DFT results

Calculations on rhombohedral Zr₂WTi₂C₅ (#166) (R-3m ordering, 25% unlike pairs) with PET-MAD-S 1.6 (machine-learned potential) yield a G_VRH of 165.8 GPa, an E_VRH of 404.4 GPa, a C11 of 456.7 GPa, a C12 of 131.8 GPa, a C13 of 138.3 GPa and a C33 of 433.3 GPa.

Calculations on monoclinic Lu₂Si₂O₇ (#12) ([001], [010] shear strain component = +1.12%) with HSE06 yield an electron effective mass of 0.47 mₑ.

Calculations on Ta2TiO6 (Cm) with MACE-MPA-0 (machine-learned potential) yield a Debye temperature from elastic constants of 453.0 K.

Calculations on Hg3Ag (Pmm2) (on the lattice of Au3Ag) with PBEsol (remark: doubtful) yield a Fermi velocity averaged over the Fermi surface of 12.53 10⁵ m/s.

Calculations on cubic PbTe (#225) (fixed InTe cell) with PBEsol yield a G_VRH of 36.10 GPa, an E_VRH of 94.04 GPa, a C11 of 221.7 GPa, a C12 of 8.29 GPa and a C44 of 13.83 GPa. When unstrained PbTe (Fm-3m) is measured, the Young's modulus is 56.9 GPa and the C44 is 14.04 GPa (single crystal, 200 K). When unstrained PbTe (NaCl structure, Fm-3m) is measured, the C11 is 108 GPa (single crystal, 298 K, ultrasonic). When unstrained PbTe (altaite, Fm-3m) is measured, the C12 is 7.64 GPa (298 K). When unstrained PbTe (cubic, Fm-3m) is measured, the shear modulus is 22 GPa (293 K, polycrystal average from single-crystal data).

Calculations on tetragonal CsNa₂AsO₄ (#121) with PBEsol (remark: doubtful) yield a m_h* (harmonic average over directions) of 1.824 mₑ.

With rSCAN, we obtain for Fe2TeS6 (P42/mnm) (at 10 GPa) a density of states within about 0.4 eV of the Fermi energy of 0.457 states/eV per atom, a spin polarization P close to the Fermi level of -27.60 % and a max. atomic spin moment m_s of 1.593 Bohr magnetons.

With TM, we obtain for tetragonal AuSi₂ (#139) (remark: doubtful: it includes the strain energy of another functional's geometry) a formation enthalpy of 0.4 eV per atom.

With HSE06+BSE, we obtain for monoclinic Ca₂Si₃O₈ (#12) ((001) plane strained biaxially by +0.5%) a R at 589 nm of 8.637 % and a real part of the complex refractive index at 589 nm of 1.832.

Calculations on triclinic C₂₆H₂₆S₂ (#2) with r2SCAN+rVV10 yield a theoretical smallest valence-to-conduction band gap at the same k-point of 2.537 eV.

Calculations on BaGa4O7 (Pmn21) (-0.5% biaxial strain in the (001) plane) with HSE06 yield a longest O–neighbour distance in the first coordination sphere of 1.891 Å.

With SevenNet-0 (machine-learned potential), we obtain for BAl2P2As (P3m1) a C44 of 32.67 GPa, an isotropic Poisson ratio (VRH) of 0.318, a Vickers hardness H_V from an empirical formula of 5.425 GPa, a polycrystalline longitudinal sound velocity of 6.714 km/s, a transverse elastic wave velocity in the polycrystal of 3.466 km/s and a Debye temperature from elastic constants of 435.6 K.

Calculations on hexagonal Hf₂TaB₆ (#191) with HSEsol yield a density of states within about 0.2 eV of the Fermi energy of 0.153 states/eV per atom.

With PET-OMat-S (machine-learned potential), we obtain for orthorhombic ordered MgSn₀.₅Si₀.₅N₂ (#39) a transverse elastic wave velocity in the polycrystal of 4.232 km/s and a Debye temperature from elastic constants of 602.9 K.

With WC, we obtain for orthorhombic AgSnTlS₃ (#63) ((001) plane strained biaxially by -1.6%) a theoretical smallest valence-to-conduction band gap at the same k-point of 0.439 eV.

Calculations on CaGe4O9 (C2) (+1% biaxial strain in the (010) plane) with GW (G0W0 from r2SCAN) yield a theoretical band gap of 5.7 eV.

With r2SCAN, we obtain for orthorhombic AuNi₂Sn₂ (#51) a crystallographic density D_x of 11.01 g cm⁻³, a mean distance to the closest neighbouring atom of 2.613 Å, a cell length a of 5.437 Å, a lattice parameter b of 4.210 Å, a length of lattice vector c of 7.272 Å and an average first-shell bond length around the Ni site of 2.694 Å.

Calculations on tetragonal Ti₂MnFe (#123) (P4/mmm ordering, 67% unlike pairs) with PBEsol yield a total magnetic moment per atom of 0.1 μB per atom.

With QSGW, we obtain for PbS2 (P63mc) a theoretical band gap of 0.9 eV.

Calculations on tetragonal IrAlO₄ (#109) (external pressure of 10 GPa) with r2SCAN yield a cell length a of 6.188 Å, a length of lattice vector c of 5.923 Å, a crystallographic density D_x of 8.293 g cm⁻³, a mean distance to the closest neighbouring atom of 1.869 Å, a minimum distance from Ir to its nearest neighbors of 1.898 Å and a longest Ir–neighbour distance in the first coordination sphere of 1.962 Å.

With r2SCAN, we obtain for CuZnP2O7 (C2/m) (remark: not the ground state) a crystallographic density D_x of 4.229 g cm⁻³, a mean distance to the closest neighbouring atom of 1.603 Å, a cell length a of 9.535 Å, a lattice parameter b of 8.184 Å, a length of lattice vector c of 6.709 Å and a lattice parameter β (conventional cell) of 114.7 deg.

Calculations on monoclinic ordered ScP₀.₂₅As₀.₂₅Sb₀.₅ (#10) with HSE06 (remark: doubtful: it includes the strain energy of another functional's geometry) yield a formation enthalpy of -1.4 eV per atom.

With B3PW91, we obtain for orthorhombic SnO (#31) ([100], [001] shear strain component = +2.25%) a theoretical band gap of 2.5 eV. Experimentally, unstrained SnO (P4/nmm) has a band gap of 0.7 eV.

With PET-MAD-S 1.6 (machine-learned potential), we obtain for rhombohedral BaAgCl₆ (#166) a lowest zone-center optical phonon frequency (negative if imaginary) of 43.37 cm⁻¹.

With PBEsol, we obtain for tetragonal LaCu₂Ga₂ (#129) a volume per atom of 18 Å³/atom.

Calculations on trigonal ordered Be₂ZnSe₂.₅Te₀.₅ (#156) with GW (G0W0 from HSE06) yield a theoretical smallest valence-to-conduction band gap at the same k-point of 3.469 eV.

With r2SCAN, we obtain for Cd2Sn2STe3 (P4/mmm) (on the lattice of Pb2Sn2STe3) a R at 589 nm of 51.61 %, a real part of the complex refractive index at 589 nm of 3.598, an optical extinction coefficient at a wavelength of 589 nm of 2.933, a real part of the complex refractive index at 193 nm of 1.308 and an optical extinction coefficient at a wavelength of 193 nm of 1.439.

Calculations on monoclinic ordered Sr₂Zn₀.₅Cd₀.₅O₃ (#12) (external pressure of 2 GPa) with r2SCAN yield a volume per atom of 15 Å³/atom.

With r2SCAN, we obtain for MnFe6Ge6 (Immm) a volume per atom of 14 Å³/atom.

With rVV10, we obtain for trigonal ScAl₃S₄F₄ (#156) (fixed Al₃GaS₄F₄ cell) a m_h* (harmonic average over directions) of 2.634 mₑ, a G_VRH of 13.54 GPa, an E_VRH of 36.51 GPa, a C11 of 83.01 GPa and a C12 of 40.92 GPa.

With r2SCAN, we obtain for orthorhombic Ga₃AlNAs₃ (#25) a volume per atom of 19 Å³/atom.

Calculations on tetragonal FePd₈ (#139) with PBEsol+SOC yield a total magnetic moment per atom of 0.6 μB per atom.